Q: What does r2SCAN+rVV10 give for the etch step (*Si)SiBr3 → *SiBr + SiBr2(g) (SiBr2 leaving; once the site has reacted with 2 HBr) on Si(100)-(2×1):H with one H per dimer atom (1.18 nm² cell) (remark: may include the relief of strain in an etched pit)?
A: The post-reaction outward dipole of the simulation cell minus that of the pre-reaction surface (any gas-phase product excluded) is 0.09 e Å.

Q: What does RPBE give for Ti (P6₃/mmc) (in shear on (0001) along [1-100], other stresses relaxed) (remark: in r2SCAN the structure is unstable, or nearly so, even before it's strained; sensitive to the electronic smearing)?
A: The true shear stress τ at γ = 1.4% is 0.63 GPa, the true shear stress τ at γ = 3.5% is 1.57 GPa, the true shear stress τ at γ = 7% is 3.01 GPa, the true shear stress τ at γ = 10.5% is 4.19 GPa, the true shear stress τ at γ = 14% is 5.06 GPa and the true shear stress τ at γ = 17.5% is 5.45 GPa.

Q: What does HSE06 on r2SCAN geometries give for a Ga atom (bonded to 5 O; 3.87 Å from the defect) at interstitial H (charge +1; as a hydroxyl; nearest metals Zn at 2.5 Å, In at 2.6 Å, Zn at 2.6 Å, In at 2.8 Å and In at 3.0 Å) in InGaZnO₄ (amorphous, low density, 4.75 g/cm³) (remark: such values missed their lab check; a learned potential made the glass)?
A: The NQCC C_Q for Ga-71 is 7.3 MHz.

Q: What does transition-state theory on optB88-vdW//r2SCAN+rVV10 give for the reaction EtOH → OEt* + H* (by O-H scission; EtOH = ethanol) on clean (0001) facet of Co (0.84 nm² cell, gas at 10 Pa) (remark: r2SCAN+rVV10 missed its lab check on sticking probabilities; with estimated vibrations)?
A: The Arrhenius activation energy of the surface reaction starting from the adsorbed state at 250 °C is 0.65 eV, the log k (base 10, k in s⁻¹) for the surface reaction from the adsorbed state at 250 °C is 6.5, the log10(k_−1/s⁻¹) for the reverse step at 250 °C is 0.4 and the log10 γ (γ = reaction probability per collision) at 250 °C is -3.9.

Task: estimate the B2GP-PLYP-D3(BJ)//ωB97X-D3(BJ) result for the gas-phase dissociation BH(OH2) → B(OH2) + H (remark: not checked against measurements; a structure keeps a stray imaginary mode; the neutral has a lower form).
Answer: BDE(0 K) 3.53 eV

Q: What does B2GP-PLYP-D3(BJ)//ωB97X-D3(BJ) give for gaseous Zn(CH2Ph)Cl (name: (benzyl)chlorozinc) (remark: not checked against measurements)?
A: The adiabatic ionisation energy is 8.24 eV, the adiabatic EA is 0.52 eV and the anion vertical electron detachment energy (VEDE) is 1.55 eV.

Task: estimate the BEEF-vdW on rescaled rev-vdW-DF2 geometries result for a single Mo-for-Ni substitution (site depth 0.7 Å) in Ni-terminated δ-Ni₂Si(100) (axes b < a < c) (remark: the same calculation in rev-vdW-DF2 missed its lab check on pure metals; the clean slab may be magnetic).
Answer: ΔE for host + Mo(s) → host with Mo replacing one Ni + Ni(s, ferromagnetic) 1.90 eV

Q: What does r2SCAN meta-GGA give for a Zn atom (bonded to 4 O; 2.10 Å from the defect) at an O vacancy (charge +2; the missing O was bonded to 1 In, 1 Ga and 1 Zn; nearest metals Zn at 2.1 Å, Ga at 2.4 Å, In at 2.5 Å, In at 3.0 Å and Zn at 3.0 Å) in amorphous phase of In-Ga-Zn-O with 4:2:3 cation stoichiometry (remark: such values missed their lab check; a learned potential made the glass)?
A: The nuclear quadrupole coupling constant C_Q of ⁶⁷Zn is -22.7 MHz and the ηQ is 0.69.